First-principles data

GGA-PBE run on AuAlCr4S8 (space group F-43m), spins alternating (001) planes finished: net magnetic moment = 0.00 μB per atom
GGA-PBEsol run on cubic CsPbBr3 (space group Pm-3m), +3% biaxial strain in the (111) plane (remark: without LO-TO splitting) finished: highest zone-center phonon frequency = 94 cm⁻¹